Calculated properties

When HfO$_6$SiSn in P2 (lattice fixed to that of SnGeSiO$_6$) is calculated with HSE06@PBE, the computed minimum direct band gap is 5.085 eV.